Calculations on Sm2CoAlO6 (P21/c) with r2SCAN+U yield a density of 7.63 g/cm³ and an energy above competing phases of -2 meV/atom.